{"compound": "PtGeS", "space_group": "P213", "method": "r2SCAN meta-GGA", "number of 5d electrons per platinum atom in filled states": 8.7, "centroid of the occupied Pt 5d PDOS (E_VBM = 0) [eV]": -3.58, "number of 4s electrons per germanium atom in filled states": 1.5, "centroid of the occupied Ge 4s PDOS (E_VBM = 0) [eV]": -8.22, "number of 4p electrons per germanium atom in filled states": 2.5, "centroid of the occupied Ge 4p PDOS (E_VBM = 0) [eV]": -3.48}
{"compound": "Y6Rh2AuTe3", "space_group": "C2/m", "method": "r2SCAN+rVV10", "number of 4d electrons per yttrium atom in filled states": 2.0, "mean energy of the filled yttrium 4d states measured from the Fermi level [eV]": -2.57, "number of 4d electrons per rhodium atom in filled states": 8.5, "mean energy of the filled rhodium 4d states measured from the Fermi level [eV]": -2.50, "number of 5d electrons per gold atom in filled states": 9.6, "mean energy of the filled gold 5d states measured from the Fermi level [eV]": -5.35}